PBEsol + Landauer transport predicts that the Co-doped Σ7 (321)[1̄11] symmetric tilt grain boundary of fcc Cu (occupying Cu lattice sites, 1.05 solutes per nm²) (remark: the same calculation in r2SCAN missed its lab check on pure metals' clean boundaries; the solute hardly binds there; the solute's site lies off the boundary plane; the functionals differ widely on the added resistance; what a magnetic solute adds depends strongly on the functional; may not be converged) has a spin-resolved specific resistance (spin up) of 0.339 fΩ m² and a RA of the spin-down channel alone of 0.724 fΩ m².